According to DFT (PBEsol), Au2CdGeS3Se (space group #8) (remark: doubtful: the gap is so narrow that the bands may be inverted) has a directionally averaged hole effective mass (harmonic mean) of 0.488 m0.
At the r2SCAN+D4 level, Hg7Se5Te2 (space group #160) (remark: doubtful: it includes the strain energy of another functional's geometry) shows a formation enthalpy of -0.21 eV per atom.
At the SevenNet-0 (machine-learned potential) level, Sc2Se3 (space group #62) (+4.5% isotropic strain within the (001) plane) (remark: without LO-TO splitting) shows an ω_max(Γ) of 236 1/cm.
At the hybrid DFT (HSE06) level, SbNO (space group #24) shows a volume per atom of 20.6 Å³ per atom.
According to hybrid DFT (HSE06), Hf2SnGeO8 (space group Cmm2) has a calculated direct band gap of 4.359 eV and a directionally averaged hole effective mass (harmonic mean) of 1.802 m0.
According to hybrid DFT (HSE06), ReIn (space group P6/mmm) (on the lattice of MnIn) has a min. optical phonon freq. at Γ (imag. as negative) of -63.29 1/cm.
At the GFN1-xTB (tight binding) level, CuPt-ordered InAlP2 (-3% isotropic strain within the (0001) plane) shows an E_strain of 18.87 meV per atom and an average in-plane stress (σ_xx + σ_yy)/2 (tensile > 0) of -4.389 GPa.
According to hybrid DFT (HSE06), CsRb2NbSe3Te (space group #8) (+3% [010] uniaxial strain, lateral dimensions fixed) has a min. optical phonon freq. at Γ (imag. as negative) of 21.55 1/cm.
At the MS2 level, InY4Ga3 (space group #123) shows a D(E) averaged from about 0.2 eV below to about 0.2 eV above E_F of 0.468 states/eV per atom.
According to r2SCAN+D3(BJ), VMoSSe3 (space group #156) has a min. optical phonon freq. at Γ (imag. as negative) of 26.29 1/cm.
According to OFR2, LaRuBiO6 (space group #149) has a directionally averaged hole effective mass (harmonic mean) of 1.836 m0 and a max. atomic spin moment m_s of 1.526 μ_B.
At the TASK level, Lu2Zr2S7 (space group #227) shows an electron effective mass of 0.42 m0.